Ag3SiTe4 (space group Pmn21, No. 31), neutral vacancy on the tellurium sublattice (site 2 of 3), 32-atom supercell, elemental reference states; PET-OMAD-S (machine-learned potential); energy of formation 1.27 eV
Mg2N2Zn (space group I4/mmm, No. 139), (100) slab, film thickness 4.7 Å; LDA; work function φ 4.08 eV
Au5SnY6 (space group Cmmm, No. 65), neutral vacancy on the yttrium sublattice (next to 7 Au, 1 Sn and 6 Y), 36-atom supercell, elemental reference states; MACE-MPA-0 (machine-learned potential); energy of formation 1.55 eV
BaNb7O9 (space group P4/mmm), Na substituting for Nb (site 1 of 3), 1 in 14; r2SCAN; lattice parameter a 4.220 Å; c-axis lattice parameter 12.33 Å; mean distance between the dopant and its 4 nearest neighbours 2.167 Å; ΔV_atom/V_atom -0.071 %
MnNb8 (space group I4/mmm, No. 139), (100) slab, film thickness 14.5 Å; r2SCAN+rVV10; density of states within about 0.2 eV of the Fermi energy 0.990 states/eV per atom
Bi4SbY5 (space group Immm, No. 71), (100) slab, film thickness 4.4 Å; HSE06; calculated minimum direct band gap 1.043 eV
ordered Ta0.625Nb0.375 (space group P4/mmm, No. 123), (110) slab, film thickness 7.0 Å; HSE06 (remark: doubtful); density of states within about 0.2 eV of the Fermi energy 0.972 states/eV per atom
monoclinic InNbO4, (010) slab, film thickness 11.6 Å; r2SCAN; specific surface energy 0.90 J/m^2
rock-salt PbTe (space group Fm-3m), V substituting for Pb, 1 in 16; PBEsol; total magnetic moment per cell 2.977 μ_B; largest on-site spin moment 2.600 μ_B
AsScSe (space group I4/mmm, No. 139), neutral vacancy on the arsenic sublattice, 30-atom supercell, elemental reference states; PBEsol (remark: doubtful); energy of formation 0.72 eV
Mo2Ni3P3W (space group Amm2, No. 38); HSE06; volume per atom 12.0 Å³/atom
Ag2AlSe4Sr (space group I222, No. 23), (001) slab, film thickness 7.8 Å; PET-OMAD-S (machine-learned potential); specific surface energy 0.34 J/m^2